Calculated properties

With hybrid DFT (HSE06), we obtain for a nearest-neighbor N_C–S_C pair in cubic diamond (C) (charge +2, spin 1/2, about C3v symmetry, nucleus: C with 4 C at 1.52 to 1.55 Å, 4.26 Å from the atom with the most spin, mean of 3 alike) a principal ¹³C hyperfine coupling constant of smallest magnitude of 13.5 MHz, an A(¹³C) principal value (second largest in magnitude) of 13.7 MHz, a ¹³C hyperfine principal value A_zz (largest in magnitude) of 20.2 MHz and a core contribution to A_iso(¹³C) of -1.59 MHz.
With hybrid DFT (HSE06), we obtain for a nearest-neighbor Be_Si–P_C pair in 4H-SiC (space group P63mc) (4H polytype, charge 0, spin 1/2, on the hexagonal site of Si and the quasi-cubic site of C, about C1 symmetry, nucleus: C with 4 Si at 1.88 to 1.90 Å, 5.97 Å from the atom with the most spin) a principal ¹³C hyperfine coupling constant of smallest magnitude of 6.22 MHz, an A(¹³C) principal value (second largest in magnitude) of 6.31 MHz, a ¹³C hyperfine principal value A_zz (largest in magnitude) of 20.0 MHz and a core contribution to A_iso(¹³C) of -5.00 MHz.